Calculated properties

| formula | space group | theory | result |
|---|---|---|---|
| cubic Ga1 I3 La3 | #214 | r2SCAN+rVV10 | DOS(EF) (with SOC) 0.45 per eV per atom |
| monoclinic Au2 Ba6 Pd1 | #14 | r2SCAN meta-GGA | DOS(EF) (with SOC) 0.84 per eV per atom |
| cubic Al1 Ga1 Pt1 Ru1 | #216 | r2SCAN meta-GGA | DOS(EF) (with SOC) 0.32 per eV per atom |
| trigonal Ni2 Se3 Sn1 | #164 | r2SCAN meta-GGA | DOS(EF) (with SOC) 0.35 per eV per atom |
| tetragonal Au1 Ta2 | #139 | r2SCAN meta-GGA | DOS(EF) (with SOC) 0.55 per eV per atom |
| tetragonal As3 Au1 Pt4 Sr2 | #115 | r2SCAN meta-GGA | DOS(EF) (with SOC) 0.41 per eV per atom |
| Sr2MgIr3Ga4 | P-4m2 | r2SCAN meta-GGA | DOS(EF) (with SOC) 0.52 per eV per atom |
| Ba2ScPd4Sb3 | P-4m2 | r2SCAN meta-GGA | DOS(EF) (with SOC) 0.49 per eV per atom |
| tetragonal Ru2 V5 W1 | #139 | r2SCAN meta-GGA | DOS(EF) (with SOC) 0.62 per eV per atom; cohesive energy Ec including the spin-orbit interaction 5.67 eV per atom |
| monoclinic Ba2 Bi1 Ir3 O12 | #12 | r2SCAN meta-GGA | DOS(EF) (with SOC) 0.38 per eV per atom |
| rhombohedral Hf2 Rh1 Ti3 | #166 | r2SCAN meta-GGA | DOS(EF) (with SOC) 1.26 per eV per atom; cohesive energy Ec including the spin-orbit interaction 5.56 eV per atom |
| La5Sb2As2 | Cmce | r2SCAN+rVV10 | DOS(EF) (with SOC) 0.89 per eV per atom |
| La3TiSb5 | P63/mcm | r2SCAN+rVV10 | DOS(EF) (with SOC) 0.30 per eV per atom |
| monoclinic As2 Au1 Te1 | #10 | r2SCAN meta-GGA | DOS(EF) (with SOC) 0.40 per eV per atom |
| monoclinic Ca2 In1 Ir2 Zn3 | #8 | r2SCAN meta-GGA | DOS(EF) (with SOC) 0.43 per eV per atom |
| orthorhombic Ag1 Ba2 Sn3 | #69 | r2SCAN meta-GGA | DOS(EF) (with SOC) 0.23 per eV per atom |
| monoclinic Hf1 Pt4 Rh1 | #12 | r2SCAN meta-GGA | DOS(EF) (with SOC) 0.72 per eV per atom; cohesive energy Ec including the spin-orbit interaction 5.99 eV per atom |
| tetragonal Ir2 La1 P2 | #139 | r2SCAN meta-GGA | DOS(EF) (with SOC) 0.37 per eV per atom; cohesive energy Ec including the spin-orbit interaction 5.75 eV per atom |
| monoclinic Cs2 H1 Hg1 O1 | #11 | r2SCAN+rVV10 | DOS(EF) (with SOC) 0.54 per eV per atom |
| hexagonal Au2 Ga1 Ge1 Li2 | #187 | r2SCAN meta-GGA | DOS(EF) (with SOC) 0.25 per eV per atom |
| Ti2PTe | R3m | r2SCAN meta-GGA | DOS(EF) (with SOC) 0.65 per eV per atom |
| rhombohedral As2 Mg1 Sn2 | #166 | r2SCAN+rVV10 | DOS(EF) (with SOC) 0.22 per eV per atom |
| monoclinic Bi1 Co1 La4 | #12 | r2SCAN meta-GGA | DOS(EF) (with SOC) 0.94 per eV per atom |
| orthorhombic Au1 Mg5 Y6 | #65 | r2SCAN meta-GGA | DOS(EF) (with SOC) 0.82 per eV per atom |
| CaBe2Ge2-type ThCo2P2 | - | r2SCAN meta-GGA | DOS(EF) (with SOC) 0.29 per eV per atom |
| Pd2RhTe2 | Ibam | r2SCAN meta-GGA | DOS(EF) (with SOC) 0.34 per eV per atom |
| hexagonal Co1 Ir1 | #187 | r2SCAN meta-GGA | DOS(EF) (with SOC) 0.83 per eV per atom; cohesive energy Ec including the spin-orbit interaction 5.51 eV per atom |
| tetragonal Hf5 Ir1 Ru4 | #123 | r2SCAN meta-GGA | DOS(EF) (with SOC) 0.30 per eV per atom; cohesive energy Ec including the spin-orbit interaction 6.98 eV per atom |
| CaLaMgSn | F-43m | r2SCAN meta-GGA | DOS(EF) (with SOC) 0.85 per eV per atom |
| tetragonal Bi3 In1 Rh4 Sr2 | #115 | r2SCAN meta-GGA | DOS(EF) (with SOC) 0.64 per eV per atom |
| IrPt2Cu | Cmmm | r2SCAN meta-GGA | DOS(EF) (with SOC) 0.69 per eV per atom; cohesive energy Ec including the spin-orbit interaction 5.22 eV per atom |
| monoclinic Au2 Pd2 Sc1 | #12 | r2SCAN meta-GGA | DOS(EF) (with SOC) 0.47 per eV per atom |